formula	case	theory	remark	result
Mo(CO)6 adsorption on GaN(0001) covered by OH on 0.75 and H2O on 0.25 of the top Ga atoms	intact molecule, surface coverage 0.95 nm^-2	RPBE-D3//r2SCAN+rVV10	not checked against measurements; the slab has an unscreened polarization field; the surface is metastable, as it has a lower form	adsorption energy (negative if bound) -0.36 eV
bare (0001)-oriented cobalt surface	ordered monolayer of the thiol C12H10S (R-SH → RS* + ½ H2, R = biphenyl-4-yl), packing density 4.76 molecules/nm², 2 per supercell	BEEF-vdW on rev-vdW-DF2 geometries	not checked against measurements; uncertain by about 0.2 μB	spin moment change Δms of the FM slab on coating -0.4 μB per molecule